DFT results

SiMe3(NMe2) adsorbed on bare InP(110), coverage 0.68 × 10¹⁴ cm⁻², molecular state / ωB97M-V//r2SCAN+rVV10 (remark: the same calculation in r2SCAN+rVV10 missed its lab check) / E_ads (negative for stable adsorption): -1.30 eV
reaction Ru(C2H5)Cp(CO)2(g) + 2 CH3CH2OH(g) → Ru(s) + 2 CH3CHO(g) + 7/2 C2H4(g) + 2 CO(g) / r2SCAN+rVV10//rev-vdW-DF2 (remark: this method missed its lab check, putting depositions too far uphill) / reaction energy from total electronic energies: 4.81 eV / ΔG at 200 °C with each gas at 1 bar: 0.92 eV / ΔG at 300 °C with each gas at 1 bar: 0.21 eV / ΔG at 400 °C with each gas at 1 bar: -0.50 eV